DFT results

Q: What does r2SCAN give for grain-boundary Sc in bcc Mo, S3 (111)[1-10] symmetric tilt boundary (substitutional at the most open Mo site, one solute per 0.69 nm²) (remark: this method missed its lab check)?
A: The solute binding energy relative to a substitutional site in bulk Mo, negative if bound is -0.45 eV.